First-principles data

According to CHGNet 0.3.0 (machine-learned potential), Al₂AsSb in R3m, #160 (-2% biaxial strain in the (11-20) plane) has a mean atomic volume of 25.9 A^3/atom. At the DFT-r2SCAN level, HfTa₃C₄ in Pm3̄m, #221 (remark: without LO-TO splitting) shows a maximum zone-center phonon frequency (no LO-TO splitting) of 659 cm-1. At the PBE+D3(BJ) level, ZrTiSe4 in P2/m (+3% biaxial strain in the (100) plane) shows a maximum first-shell Zr–neighbour separation r_max of 2.688 Å and an εzz (z normal to the (100) plane) of -1.448 %. At the DFT (LDA) level, CdHgSSe in P3m1, #156 (+1.6% uniaxial strain along [0001]) shows an E_strain of 1.370 meV atom⁻¹ and a tension-positive uniaxial stress of 1.075 GPa. According to GLLB-SC, InAl3P4 in Pm (at 1 GPa) has a harmonic mean of the directional hole effective masses of 0.437 m_e. According to MACE-MPA-0+D3(BJ) (machine-learned potential), PbSrTi2O6 in Fm-3m has a compression modulus of 182 GPa. According to SevenNet-0 (machine-learned potential), Au₂HgSiTe₄ in I4̄2m, #121 has a mean atomic volume of 32.0 A^3/atom. According to DFT-PBEsol, Cs2RbCl3 in I4/mmm has an electron band mass of 0.41 m_e. According to HSE03, Sr₂TiZrO₆ in P4/mmm, #123 (on the lattice of Sr2TiRuO6) has a calculated energy gap of 3.74 eV. At the DFT-PBEsol level, Ga₃AlN₄ in P3m1, #156 (-0.5% biaxial strain in the (0001) plane) shows a harmonic mean of the directional hole effective masses of 0.536 m_e. At the DFT-PBE level, CsPd₂F₅ in Imma, #74 (+0.75% biaxial strain in the (001) plane) shows a density of states N(E) averaged over approximately EF ± 0.4 eV of 0.552 states/eV per atom, an E_strain of 0.317 meV atom⁻¹ and an avg. in-plane stress (+ = tension) of 0.416 GPa. According to MACE-MPA-0 (machine-learned potential), SiC4 in R3m (+2% biaxial strain in the (0001) plane) has a mean atomic volume of 7.8 A^3/atom.